According to harmonic transition-state theory on RPBE//rev-vdW-DF2, the Ir(PF3)_ads → Ir_ads + PF3_ads step on the Al/Ir-terminated IrAl(110) surface (remark: no saddle, as the path falls straight to the products) has a log10(kf/s⁻¹) at 200 °C of -0.8, a log10(kf/s⁻¹) at 300 °C of 1.5, a log10(kf/s⁻¹) at 400 °C of 3.1 and a log10 of the site-normalized backward rate constant in s⁻¹ at unit coverages, 300 °C of 2.8. At the harmonic transition-state theory on r2SCAN+rVV10//rev-vdW-DF2 level, the reaction CpH* → (Cp)* + H* on Mo/N-terminated β-Mo2N(001) (remark: the same calculation in rev-vdW-DF2 missed its lab check on barriers) shows a log10(kf/s⁻¹) at 200 °C of 1.7, a log10(kf/s⁻¹) at 300 °C of 3.8, a log10(kf/s⁻¹) at 400 °C of 5.4, a log10 of the site-normalized backward rate constant in s⁻¹ at unit coverages, 300 °C of 3.2 and a log10 of the fraction of gas-phase collisions with the surface that lead to reaction at 300 °C of 0.0. At the harmonic transition-state theory on rev-vdW-DF2 level, the decomposition of adsorbed star-like C4 to adsorbed CCC and an adsorbed C atom over Si-terminated TaSi2(10-12) (star-C4: three bare carbon atoms around a fourth) (remark: this method missed its lab check on barriers; the surface itself rearranges) shows a log10(kf/s⁻¹) at 200 °C of 4.4, a log10(kf/s⁻¹) at 300 °C of 6.0 and a log10(kf/s⁻¹) at 400 °C of 7.1. According to harmonic transition-state theory on RPBE//rev-vdW-DF2, CH3CH2C(O)CHCHCCH(ads) → CH3CHC(O)CHCHCCH(ads) + H(ads) on the Mo(110) surface has a log10(kf/s⁻¹) at 200 °C of 6.7, a log10(kf/s⁻¹) at 300 °C of 7.8, a log10(kf/s⁻¹) at 400 °C of 8.5, a log10 of the site-normalized backward rate constant in s⁻¹ at unit coverages, 300 °C of 6.0 and a log10 of the fraction of gas-phase collisions with the surface that lead to reaction at 300 °C of 0.0.